DFT results

At the DFT-PBEsol level, the 180° domain wall on (110) in polar orthorhombic (Pca21) HfO2 (with the tetragonal pattern kept and the polar layers in register) (remark: not checked against measurements) shows a domain wall formation energy (DWE) of 363.8 mJ/m², an energy barrier for rigid translation of the entire wall by one step, O crossing the cation plane of 622.8 mJ/m² and a ΔP across the wall, with O crossing the cation plane of 135.6 μC/cm².